Compound & Symmetry & Functional & ΔE_f [eV atom⁻¹] \\
\hline
La2Mg3N4 & P2_1/m & r2SCAN & -1.11 \\